Calculated properties

Task: estimate the binary-encounter-Bethe (BEB) theory on G0W0 levels//ωB97X-D3(BJ) result for gaseous Ti(SH)3 (name: tris(sulfanyl)titanium) (remark: not checked against measurements).
Answer: ⟨σ$_{ion}$ v⟩ for Maxwellian electrons at kT_e = 2 eV 6.5e-16 m³/s, ⟨σ$_{ion}$ v⟩ for Maxwellian electrons at kT_e = 3 eV 5e-15 m³/s, ⟨σ$_{ion}$ v⟩ for Maxwellian electrons at kT_e = 5 eV 2.9e-14 m³/s and ⟨σ$_{ion}$ v⟩ for Maxwellian electrons at kT_e = 10 eV 1.4e-13 m³/s

Q: What does binary-encounter-Bethe (BEB) theory on G0W0 levels//ωB97X-D3(BJ) give for gaseous InH3(OH2) (name: aquatrihydridoindium) (remark: not checked against measurements)?
A: The ⟨σ$_{ion}$ v⟩ for Maxwellian electrons at kT_e = 2 eV is 2.9e-16 m³/s, the ⟨σ$_{ion}$ v⟩ for Maxwellian electrons at kT_e = 3 eV is 2.2e-15 m³/s, the ⟨σ$_{ion}$ v⟩ for Maxwellian electrons at kT_e = 5 eV is 1.3e-14 m³/s and the ⟨σ$_{ion}$ v⟩ for Maxwellian electrons at kT_e = 10 eV is 6.1e-14 m³/s.

Task: estimate the binary-encounter-Bethe (BEB) theory on Hartree-Fock orbitals with an ωB97M-V threshold result for gaseous Cu(O2CH)2 (name: bis(formato)copper) (remark: not checked against measurements; its ionization threshold is unsure).
Answer: ⟨σ$_{ion}$ v⟩ for Maxwellian electrons at kT_e = 2 eV 6.9e-17 m³/s, ⟨σ$_{ion}$ v⟩ for Maxwellian electrons at kT_e = 3 eV 8.1e-16 m³/s and ⟨σ$_{ion}$ v⟩ for Maxwellian electrons at kT_e = 5 eV 7.4e-15 m³/s

Q: What does binary-encounter-Bethe (BEB) theory on G0W0 levels//ωB97X-D3(BJ) give for gaseous BMeI2 (name: diiodo(methyl)borane) (remark: not checked against measurements)?
A: The ⟨σ$_{ion}$ v⟩ for Maxwellian electrons at kT_e = 2 eV is 7.5e-16 m³/s, the ⟨σ$_{ion}$ v⟩ for Maxwellian electrons at kT_e = 3 eV is 5.5e-15 m³/s, the ⟨σ$_{ion}$ v⟩ for Maxwellian electrons at kT_e = 5 eV is 3.1e-14 m³/s and the ⟨σ$_{ion}$ v⟩ for Maxwellian electrons at kT_e = 10 eV is 1.4e-13 m³/s.

Q: What does binary-encounter-Bethe (BEB) theory on G0W0 levels//ωB97X-D3(BJ) give for gaseous SiCl(NCO) (name: chloro(isocyanato)silicon) (remark: not checked against measurements)?
A: The ⟨σ$_{ion}$ v⟩ for Maxwellian electrons at kT_e = 2 eV is 2.4e-16 m³/s, the ⟨σ$_{ion}$ v⟩ for Maxwellian electrons at kT_e = 3 eV is 2.1e-15 m³/s, the ⟨σ$_{ion}$ v⟩ for Maxwellian electrons at kT_e = 5 eV is 1.4e-14 m³/s and the ⟨σ$_{ion}$ v⟩ for Maxwellian electrons at kT_e = 10 eV is 7.4e-14 m³/s.

Q: What does binary-encounter-Bethe (BEB) theory on G0W0 levels//ωB97X-D3(BJ) give for gaseous c-C3F6 (name: hexafluorocyclopropane) (remark: not checked against measurements)?
A: The ⟨σ$_{ion}$ v⟩ for Maxwellian electrons at kT_e = 2 eV is 3.6e-17 m³/s, the ⟨σ$_{ion}$ v⟩ for Maxwellian electrons at kT_e = 3 eV is 5e-16 m³/s, the ⟨σ$_{ion}$ v⟩ for Maxwellian electrons at kT_e = 5 eV is 5.4e-15 m³/s and the ⟨σ$_{ion}$ v⟩ for Maxwellian electrons at kT_e = 10 eV is 4.4e-14 m³/s.

Task: estimate the binary-encounter-Bethe (BEB) theory on Hartree-Fock orbitals with an ωB97M-V threshold result for gaseous SiN (name: silicon mononitride) (remark: not checked against measurements).
Answer: ⟨σ$_{ion}$ v⟩ for Maxwellian electrons at kT_e = 2 eV 1.7e-16 m³/s

Task: estimate the binary-encounter-Bethe (BEB) theory on G0W0 levels//ωB97X-D3(BJ) result for gaseous InFCl2 (name: dichlorofluoroindium) (remark: not checked against measurements).
Answer: ⟨σ$_{ion}$ v⟩ for Maxwellian electrons at kT_e = 2 eV 1.3e-16 m³/s, ⟨σ$_{ion}$ v⟩ for Maxwellian electrons at kT_e = 3 eV 1.5e-15 m³/s, ⟨σ$_{ion}$ v⟩ for Maxwellian electrons at kT_e = 5 eV 1.2e-14 m³/s and ⟨σ$_{ion}$ v⟩ for Maxwellian electrons at kT_e = 10 eV 6.9e-14 m³/s

Task: estimate the binary-encounter-Bethe (BEB) theory on G0W0 levels//ωB97X-D3(BJ) result for gaseous MoCl2(CO)3 (name: tricarbonyldichloromolybdenum) (remark: not checked against measurements; a ground state's spin is unsure).
Answer: ⟨σ$_{ion}$ v⟩ for Maxwellian electrons at kT_e = 2 eV 5.8e-16 m³/s, ⟨σ$_{ion}$ v⟩ for Maxwellian electrons at kT_e = 3 eV 4.3e-15 m³/s, ⟨σ$_{ion}$ v⟩ for Maxwellian electrons at kT_e = 5 eV 2.7e-14 m³/s and ⟨σ$_{ion}$ v⟩ for Maxwellian electrons at kT_e = 10 eV 1.4e-13 m³/s

Q: What does binary-encounter-Bethe (BEB) theory on Hartree-Fock orbitals with an ωB97M-V threshold give for gaseous Nb(tBu)Cl4 (name: (tert-butyl)tetrachloroniobium) (remark: not checked against measurements)?
A: The ⟨σ$_{ion}$ v⟩ for Maxwellian electrons at kT_e = 2 eV is 3.8e-16 m³/s, the ⟨σ$_{ion}$ v⟩ for Maxwellian electrons at kT_e = 3 eV is 3.8e-15 m³/s, the ⟨σ$_{ion}$ v⟩ for Maxwellian electrons at kT_e = 5 eV is 2.9e-14 m³/s and the ⟨σ$_{ion}$ v⟩ for Maxwellian electrons at kT_e = 10 eV is 1.7e-13 m³/s.